{"formula": "LiNbO2", "sg": "P63/mmc", "case": "(11-20) surface, against: water", "xc": "HSE06, with the vacuum from r2SCAN", "ionisation energy by HSE06 [eV]": 3.53, "electron affinity by HSE06 [eV]": 1.11}
{"formula": "LiBaSF", "sg": "No. 129", "case": "(100) face", "xc": "HSE06, with the vacuum from r2SCAN", "ionisation energy by HSE06 [eV]": 5.21, "electron affinity by HSE06 [eV]": 0.60}